Computed values

Within HSE03, Ga at the Al position (GaAl) (4-fold site) in hexagonal Al5 Ba5 In1 [P6̄m2, #187] (sublattice concentration 1/15) (remark: doubtful: the cells may differ in a second way, such as a distortion that only some of them made, so their differences needn't come from the stated change) is found to have a D(E) averaged from about 0.4 eV below to about 0.4 eV above E_F of 0.546 states/eV per atom. Within r²SCAN, the (0001) rhombohedral Ir3 La8 surface [R3̄, #148] (8.1 Å thick layer) is found to have an average distance from each atom to its closest neighbor of 2.954 Å, a film thickness (nucleus to nucleus) of 6.934 Å and a shortest interatomic contact of 2.838 Å. Within HSE06+D3(BJ), I at the Se position (ISe) (site 3 of 4) in 6R-tantalum diselenide [R3m, #160] (sublattice concentration 1/16) is found to have a D(E) averaged from about 0.4 eV below to about 0.4 eV above E_F of 0.360 states/eV per atom. Within HSE, a (001) slab of tetragonal NiTa₂O₆ (nickel tantalate) [P4₂/mnm, #136] (18.0 Å thick layer) is found to have an EA of 4.26 eV. Within HSE, the (001) surface of BaTiS4 [C2/c] (5.6 Å film) is found to have an E_vac − E_VBM of 5.72 eV. A free-standing 2D crystal of trigonal Ce1 H2 O6 P2 [P3̄m1, #164] (layer count 3) was studied in HISS, where its theoretical E_gap equals 4.03 eV. The (100) surface of BaHAt [P4/nmm] (9.4 Å film) was studied in HSE, where its theoretical lowest direct band-gap energy E_dir equals 3.702 eV. the (010) monoclinic Mg6 S1 Se5 surface [C2/m, #12] (17.2 Å thick layer) was studied in GGA-PBEsol, where its theoretical E_gap equals 1.14 eV.